Calculated properties

Calculations on NaLi2SeCl [I4mm, No. 107] with hybrid DFT (HSE06) yield a calculated band gap E_g of 3.45 eV.

With PBEsol0, we obtain for ScInO3 [R-3, No. 148] a calculated band gap E_g of 5.53 eV.

Calculations on MgPb3SnSe5 [R3m, No. 160] (on the lattice of MgPb3SnS5) with r2SCAN+SOC yield a calculated band gap E_g of 0.00 eV.

Calculations on RuPdNi2 [P4/mmm, No. 123] (on the lattice of MnPdNi2) with DFT (r2SCAN) yield a calculated band gap E_g of 0.00 eV.

With r2SCAN0, we obtain for SrThBr6 [R-3, No. 148] (on the lattice of SrThCl6) a calculated band gap E_g of 6.48 eV.

With DFT (r2SCAN), we obtain for CsKTiF6 [P312] (on the lattice of CsKZrF6) a calculated band gap E_g of 5.54 eV.

With DFT (r2SCAN), we obtain for ZrTa3B4 [Pmm2, No. 25] a calculated band gap E_g of 0.00 eV.

Calculations on Pt2RhCu5 [I4/mmm, No. 139] with DFT (r2SCAN) yield a calculated band gap E_g of 0.00 eV.

With HSE12s, we obtain for SrPd2SiAs [I4mm] a calculated band gap E_g of 0.00 eV.

With HSE06+D3(BJ), we obtain for Al4TeSeS2 [R3m, No. 160] (at 2 GPa) a calculated band gap E_g of 0.80 eV.

Calculations on SrMgPd2Zn2 [P-3m1] with HISS yield a calculated band gap E_g of 0.00 eV.

Calculations on BaAg2GeSSe3 [P1] (+1% uniaxial strain along [100]) with hybrid DFT (HSE06) yield a calculated band gap E_g of 1.22 eV.